Computed values

Ca2ReAgH6 [Fm-3m] / r2SCAN / enthalpy of formation -0.4 eV per atom
monoclinic K₂CdZn₂GeTe₆ [C2/c, monoclinic] / r2SCAN / enthalpy of formation -0.7 eV per atom
monoclinic YAl₃O₆ [C2/m, monoclinic] / r2SCAN / enthalpy of formation -3.4 eV per atom
orthorhombic ordered Sn₀.₇₅Ge₀.₂₅ [Pna2₁, orthorhombic] / r2SCAN / enthalpy of formation 0.0 eV per atom
monoclinic Hf₃Be₂C₄ [C2/c, monoclinic] / r2SCAN / enthalpy of formation -0.4 eV per atom
monoclinic CdAlSbTe [Cc, monoclinic] / r²SCAN+rVV10 / enthalpy of formation -0.3 eV per atom
tetragonal TaW₄Ru [P4mm, tetragonal] / revTPSS / enthalpy of formation 0.0 eV per atom
orthorhombic ordered Ge₀.₇₅Si₀.₂₅O₂ [Immm, orthorhombic] / r2SCAN / enthalpy of formation -2.1 eV per atom